{"formula": "stannite-type Cu2HgSiTe4", "case": "W atom occupying a Hg lattice site, 1 out of 4", "xc": "PBEsol0", "remark": "doubtful: the moment doesn't fit the electron count, so bands are partly filled on this k-mesh", "calculated E_gap (HOMO-LUMO) [eV]": 0.000, "net magnetic moment of the simulation cell (spin only) [μ_B]": 2.25, "largest on-site spin moment [μ_B]": 1.562}
{"formula": "(001)-oriented BiF3 surface", "sg": "Cmcm", "case": "10.9 Å thick", "xc": "HSE06", "ionisation energy [eV]": 9.33}
{"formula": "Ag3AsO4", "sg": "P-1", "case": "neutral Ag vacancy (site 1 of 4), 32-atom cell, from the pure elements", "xc": "r2SCAN+D3(BJ)", "defect formation enthalpy ΔHf [eV]": 0.92}
{"formula": "HfZrTiPd4As4", "sg": "Pm", "case": "Y atom occupying a Zr lattice site, 1 out of 4", "xc": "r²SCAN", "a-axis length [Å]": 6.523, "length of lattice vector b [Å]": 3.881, "unit-cell edge length c [Å]": 7.682, "average distance from the dopant site to its 15 nearest neighbors [Å]": 3.105, "ΔV_atom/V_atom [%]": 0.714}
{"formula": "(010)-oriented ordered InP0.5Sb0.5 surface", "sg": "P21/m", "case": "11.0 Å thick", "xc": "WC", "electron work function [eV]": 4.14}
{"formula": "SrMn2Sb2", "sg": "P-3m1", "case": "Si atom occupying a Sb lattice site, 1 out of 12", "xc": "PBEsol+DMFT", "max. long-lived d moment (PM state) [μ_B]": 4.728, "largest instantaneous d-shell moment m_inst [μ_B]": 4.758}
{"formula": "ordered Mg0.25Cd0.75O", "sg": "Cmmm", "xc": "HSE06", "calculated maximum gap around the Fermi energy [eV]": 1.336, "calculated E_gap (HOMO-LUMO) [eV]": 1.336}
{"formula": "(111)-oriented La2NiGa6 surface", "sg": "Fm-3m", "case": "5.1 Å thick", "xc": "BEEF-vdW", "electron work function [eV]": 3.22}
{"formula": "TiPt4Pd3Si8", "sg": "Pm", "case": "Co atom occupying a Pt lattice site (site 3 of 4), 1 out of 8", "xc": "TM", "remark": "doubtful: it includes the strain energy of another functional's geometry", "substitution energy [eV]": 0.43}
{"formula": "WO2", "sg": "Fm-3m", "case": "Sc atom occupying a W lattice site, 1 out of 8", "xc": "r²SCAN", "density of states within about 0.4 eV of the Fermi energy [states/eV per atom]": 1.072}
{"formula": "(100)-oriented Fe2PdNi surface", "sg": "I4/mmm", "case": "3.6 Å thick", "xc": "PBEsol", "density of states within about 0.2 eV of the Fermi energy [states/eV per atom]": 0.976, "spin polarization near the Fermi level [%]": -67.43, "largest on-site spin moment [μ_B]": 2.998}
{"formula": "(110)-oriented ordered Hg0.5Zn0.5Se surface", "sg": "I-42d", "case": "4.2 Å thick", "xc": "HSE06", "ionisation energy [eV]": 6.17}
{"formula": "Ca6Sn2O", "sg": "P-3m1", "xc": "MACE-MPA-0 (machine-learned potential)", "c44 [GPa]": 19.42, "νH": 0.233, "longitudinal wave speed cL in a polycrystal [km/s]": 4.588, "shear sound speed (polycrystalline) [km/s]": 2.708, "ΘD (elastic) [K]": 299.0}
{"formula": "MnCoNi2", "sg": "I4/mmm", "xc": "r²SCAN", "remark": "doubtful: it includes the strain energy of another functional's geometry", "formation enthalpy [eV per atom]": -0.07}
{"formula": "Sn2GeSe6", "sg": "C2/m", "case": "sheet, 1 layer", "xc": "rev-vdW-DF2", "ionisation energy [eV]": 5.98}
{"formula": "Sr2CaI6", "case": "isolated sheet", "xc": "r2SCAN+rVV10", "ionisation energy [eV]": 7.19}
{"formula": "CuAg3Zn2Zr2Se8", "sg": "C2", "xc": "MN15", "photon energy at which the absorption coefficient reaches 10 μm⁻¹ [eV]": 4.269, "optical reflectance for 589 nm light [%]": 20.79, "refractive index at 589 nm": 2.676, "589 nm extinction coefficient": 0.000, "refractive index at 193 nm": 2.242, "193 nm extinction coefficient": 1.943}
{"formula": "C15 TiCr2", "case": "Ag atom occupying a Ti lattice site, doped with 12.5% silver", "xc": "rMS-RPBEl", "density of states within about 0.4 eV of the Fermi energy [states/eV per atom]": 0.857}
{"formula": "Li4SrBi2", "sg": "R-3m", "case": "neutral Sr vacancy, 49-atom host supercell, chemical potentials taken from the elemental phases", "xc": "PBEsol", "defect formation enthalpy ΔHf [eV]": 3.23}
{"formula": "(100)-oriented ScAgAs2 surface", "sg": "P4/nmm", "case": "9.6 Å thick", "xc": "PBEsol", "density of states within about 0.2 eV of the Fermi energy [states/eV per atom]": 0.297}
{"formula": "Zr3In", "sg": "P63/mmc", "xc": "r2SCAN+D3(BJ)-ATM", "density of states within about 0.2 eV of the Fermi energy [states/eV per atom]": 0.878}
{"formula": "LaYbO3", "sg": "Pnma", "case": "neutral Li interstitial, 40-atom cell, from the pure elements", "xc": "TM", "remark": "doubtful: it includes the strain energy of another functional's geometry", "defect formation enthalpy ΔHf [eV]": 2.62}
{"formula": "Zr6ZnSb2", "sg": "P-62m", "xc": "PET-OMAD-S (machine-learned potential)", "mean atomic volume [Å³ per atom]": 21.3}
{"formula": "ordered Hf0.5Zr0.5V2", "sg": "F-43m", "case": "W atom occupying a Hf lattice site, 1 out of 4", "xc": "PBEsol", "substitution energy [eV]": -0.13}